First-principles data

| Crystal | System | Functional | Remark | Change in work function on coating (the step in the vacuum level, with no band bending) [eV] |
|---|---|---|---|---|
| H/Si(100)-(2×1) (1 H on each dimer atom) | ordered monolayer of the alkyne C20H38 (Si-H* + R-C≡CH → Si-CH=CHR*, R = octadecyl), 3.38 molecules/nm², 2 per cell | optB88-vdW on rev-vdW-DF2 geometries | this kind of calculation missed its lab check; such changes were mostly too negative | -0.85 |